First-principles data

| formula | symmetry | system | theory | remark | result |
|---|---|---|---|---|---|
| CdAg2P2S6 | C2/c | sheet, N = 2 layers | DFT (LDA) | - | ionization energy 6.30 eV |
| Al2Ga4N3AsP2 | R3 | - | DFT (PBEsol) | - | DOS within ~0.4 eV of E_F 0.091 states/eV per atom; ΔE_mix vs. R3 Ga4Al2N3P3 and R3 Ga4Al2N3As3 3.150 meV/atom |
| Ga3Cu3S2O4 | P-1 | - | DFT (r2SCAN) | - | conduction-band effective mass 0.34 mₑ |
| Al2V5 | C2/m | (001) facet, t_film = 6.6 Å | hybrid DFT (HSE06) | doubtful: it includes the strain energy of another functional's geometry | specific surface energy 2.63 J/m² |